Calculated properties

[diffusion Monte Carlo on cohesion (with LDA's fixed nodes)] monocalcium aluminate (P21/m): cohesive energy E_coh from diffusion quantum Monte Carlo = 6.22 eV/atom
[DFT-r2SCAN] Ag2 Si1 Te4 Zn1 (I-42m): ρ = 5.68 g/cm³, E_compound − E_competing phases = 26 meV atom⁻¹, atomization energy per atom = 2.82 eV/atom